## PdSeO3, neutral point defect Vac_Pd in a sheet, 40-atom cell
DFT-r2SCAN results
electron affinity χ: 5.8 eV

## pyrite-type SiN2, point defect Zn_Si, 1 in 16
DFT-r2SCAN results
net μ_spin per cell: 2 μB
max. atomic spin moment ms: 0.212 μB

## monoclinic CuSc2Se [#11], point defect S_Se, 1 in 8
HSEsol results
DOS within ~0.4 eV of EF: 0.458 states/eV per atom

## tetragonal CrRb2Cl4 [#139], (100) surface, 5.0 Å film
r2SCAN+rVV10 results
max. atomic spin moment ms: 3.577 μB

## tetragonal PtTiSr2O6 [#87], (100) surface, 5.5 Å film
HISS results
VBM depth below vacuum: 6.5 eV

## W2Ga2Al7 [C2/m]
rMS-RPBEl results
remark: doubtful: it includes the strain energy of another functional's geometry
formation enthalpy: -0.1 eV atom⁻¹

## CsTlZn2Sb2 [P-3m1], (11-20) surface, 6.8 Å film
DFT-PBEsol results
surface energy per unit area: 0.4 J/m2

## HP2-SiS2
PET-OMat-S (machine-learned potential) results
formation enthalpy: -0.7 eV atom⁻¹
experiment: SiS2 (Ibam): formation enthalpy = -0.8658 eV/atom (298 K)